{"compound": "lanthanum gold antimonide La3Au3Sb4", "space_group": "I-43d", "method": "r2SCAN+rVV10", "rate of change of the band gap with pressure [meV/GPa]": -3.0, "calculated band gap volume deformation potential [eV]": 0.24, "calculated V(∂Eg^dir/∂V) [eV]": -1.27, "bulk modulus of elasticity [GPa]": 81.9}